Ag₃In (space group P6₃/mmc), (101̄0) face, 10.2 Å thin film | r²SCAN+D3(BJ)+SOC | surface energy σ: 1.07 J/m2